Calculated properties

## bare W(110) slab, reaction [C8H17S]* + HfCp(NMe2)3 → NMe2* + [C8H17S]Hf(C5H5)(NMe2)2 (HfCp(NMe2)3 = (cyclopentadienyl)tris(dimethylamido)hafnium) at a full inhibitor layer of 1-octanethiol (bound by OctSH → C8H17S* + ½ H2; 6.1 per nm²), cell footprint 1.48 nm²
optB88-vdW//r2SCAN+rVV10 results
remark: not checked against measurements; an inhibitor lifts off the surface, over an unknown barrier; from a constrained structure, not a true saddle
saddle-point energy relative to the isolated reactants: 10.37 eV
activation energy Ea referenced to the adsorbed state: 11.06 eV

## TiN (100), bare, reaction Ru(tmm)(CO)3 → Ru(tmm)(CO)2* + CO* (Ru(tmm)(CO)3 = tricarbonyl(trimethylenemethane)ruthenium) at a full inhibitor layer of imidazole (bound by imidazole → C3H3N2* + ½ H2; 3.9 per nm²), cell footprint 1.78 nm²
rev-vdW-DF2//r2SCAN+rVV10 results
remark: not checked against measurements; from a constrained structure, not a true saddle; the inhibitors move aside, over an unknown barrier
saddle-point energy relative to the isolated reactants: 1.47 eV
ΔE‡ shift of the TS level by the inhibitor (inhibited − uninhibited, best site on each): 1.77 eV

## a-SiO2 with a surface OH coverage of 4.1 per nm², reaction O-H* + MoO2Cl2 → O-MoO2Cl* + HCl at a full inhibitor layer of (dimethylamino)dimethyl(3,3,3-trifluoropropyl)silane (bound by SiMe2(C2H4CF3)(NMe2) + H* → SiC5H10F3* + C2H7N; 2.1 per nm²), less one molecule per cell,, cell footprint 1.45 nm²
optB88-vdW//r2SCAN+rVV10 results
remark: not checked against measurements; one patch of a glass that a learned potential made; the slab has a lower form
saddle-point energy relative to the isolated reactants: 0.03 eV
activation energy Ea referenced to the adsorbed state: 0.89 eV
ΔEr for forming the adsorbed products from the non-interacting reactants: -0.24 eV
reaction energy from the separated reactants to the separated products: -0.17 eV

## bare Ru(0001) slab, reaction HfCp(NMe2)3 → Hf(C5H5)(NMe2)2* + NMe2* (HfCp(NMe2)3 = (cyclopentadienyl)tris(dimethylamido)hafnium) at a full inhibitor layer of butyl(dimethylamino)dimethylsilane (bound by SiMe2(nBu)(NMe2) → SiC8H20N* + ½ H2; 1.9 per nm²), cell footprint 1.57 nm²
rev-vdW-DF2//r2SCAN+rVV10 results
remark: not checked against measurements; the inhibitors move aside, over an unknown barrier
saddle-point energy relative to the isolated reactants: 2.14 eV
activation energy Ea referenced to the adsorbed state: 2.81 eV
ΔE‡ shift of the TS level by the inhibitor (inhibited − uninhibited, best site on each): 3.92 eV

## bare Mo(110), reaction AlCl3 → AlCl3* (between the inhibitors) at a full inhibitor layer of butanethiol (bound by BuSH → C4H9S* + ½ H2; 5.9 per nm²), less one molecule per cell,, 1.54 nm² cell
r2SCAN+rVV10 results
remark: not checked against measurements; the top may be a constrained point on the way into the layer
saddle-point energy relative to the isolated reactants: -0.08 eV
activation energy Ea referenced to the adsorbed state: 0.42 eV

## bare Cu(111) slab, reaction Al(iBu)3 → Al(iBu)2* + iBu* (Al(iBu)3 = triisobutylaluminium) at a full inhibitor layer of aniline (bound by aniline → C6H6N* + ½ H2; 5.4 per nm²), less one molecule per cell,, cell footprint 1.48 nm²
r2SCAN+rVV10 results
remark: not checked against measurements; a surface atom is drawn up, over an unknown barrier; from a constrained structure, not a true saddle
saddle-point energy relative to the isolated reactants: 1.91 eV
activation energy Ea referenced to the adsorbed state: 2.57 eV
ΔE‡ shift of the TS level by the inhibitor (inhibited − uninhibited, best site on each): 3.56 eV

## a-HfO2 with a surface OH coverage of 6.7 per nm², reaction O-H* + Hf(NMe2)4 → O-Hf(NMe2)3* + HNMe2 (Hf(NMe2)4 = tetrakis(dimethylamido)hafnium) at a full inhibitor layer of hexanethiol (bound by HexSH + OH* → C6H13S* + H2O; 4.2 per nm²), less one molecule per cell,, cell footprint 1.19 nm²
r2SCAN+rVV10 results
remark: not checked against measurements; one patch of a glass that a learned potential made; the top may be a constrained point on the way into the layer
saddle-point energy relative to the isolated reactants: 0.74 eV
ΔE‡ shift of the TS level by the inhibitor (inhibited − uninhibited, best site on each): 2.79 eV